{"compound": "gas-phase silyl group transfer between SiCl(CH3)3 and Si2H6 producing CH3SiCl(CH3)SiH3 and SiH3CH3", "method": "ωB97X-D3(BJ)", "entropy of reaction at 298 K and 1 bar [J/(mol K)]": 14.2, "reaction zero-point energy change ΔE_ZPE [kJ mol⁻¹]": 0.9}
{"compound": "the reaction Ti(NH2)Cl3* + H* → Ti(NH2)Cl2* + HCl* on N/Ti-terminated TiN(100)", "method": "optB88-vdW//rev-vdW-DF2", "remark": "the same calculation in rev-vdW-DF2 missed its lab check; freeing the products takes more than this barrier; only an estimate, as no saddle converged; a reactant or product has no intact minimum", "transition-state energy relative to the separately adsorbed reactants [eV]": 2.22}
{"compound": "molybdenite (molybdenum disulfide)", "space_group": "P63/mmc", "system": "substitutional rhenium impurity at the molybdenum site (Re_Mo), μ_i = μ_i(pure element) for every species", "method": "HSE06", "remark": "a hybrid suits this metal reservoir poorly; not checked against measurements", "midgap formation energy [eV]": 1.66, "most stable charge state with the Fermi level at midgap [e]": 1, "formation energy E_f of the defect with charge +1 for a Fermi level at the top of the valence band [eV]": 0.94, "formation energy E_f of the defect with charge 0 for a Fermi level at the top of the valence band [eV]": 1.87}
{"compound": "Si–O bond cleavage in SiF3-OSiH3 (a cluster model of SiO2) by H2F3⁻ in aqueous solution", "system": "3 added explicit waters, c(etchant) = 1 mol/L, along the associative path", "method": "PBE0-D3(BJ)/SMD//B3LYP-D4", "remark": "this method missed its lab check; the change with temperature is unreliable", "lg(k/s⁻¹) per bond from Eyring theory at 80 °C and c(etchant) = 1 mol/L": 6.5}